[PET-MAD-S 1.6 (machine-learned potential)] calcium magnesium nitride (Ca3MgN) in Pm-3m: Voigt–Reuss–Hill shear modulus = 26.72 GPa, Young's modulus (Voigt–Reuss–Hill average) = 65.46 GPa, elastic stiffness constant C11 = 73.19 GPa, elastic stiffness constant C12 = 22.91 GPa, elastic stiffness constant C44 = 27.83 GPa, ν_H = 0.225